First-principles data

With transition-state theory on rev-vdW-DF2//r2SCAN+rVV10, we obtain for the reaction AlMe3 → AlMe2* + Me* (AlMe3 = trimethylaluminium) at a full inhibitor layer of (dimethylamino)trimethylsilane (bound by SiMe3(NMe2) + H* → SiC3H9* + C2H7N; 2.7 per nm²), less one molecule per cell, on a-Al₂O₃ slab with 7.2 surface OH per nm² (in-plane cell area 1.11 nm², pressure of the gas 10 Pa) (remark: not checked against measurements; from a constrained structure, not a true saddle; one patch of a glass that a learned potential made; the slab has a lower form; with estimated vibrations) a base-10 logarithm of the unimolecular rate constant from the adsorbed state in s⁻¹ at 250 °C of -7.8.
With r2SCAN with HSE06 band edges + a hydrogenic model with r2SCAN's band mass, we obtain for B_O in bixbyite In₂O₃ in #206 (best-case growth conditions for incorporation, μ_B = -2.19 eV and μ_O = -3.07 eV with the elemental standard states as zero) (remark: not checked against measurements) an E_f(q = +2, EF = E_VBM) of -2.76 eV, an E_f(q = +1, EF = E_VBM) of -0.26 eV and an E_f(q = 0, EF = E_VBM) of 2.32 eV.